Computed values

Formula	Symmetry	Case	Functional	Remark	Effective mass of electrons [m_e]
α-SnSe	Pnma	sheet, 4 layers	LAK	doubtful	1.81
WSeTe	P-3m1	sheet, 2 layers	LDA	-	0.31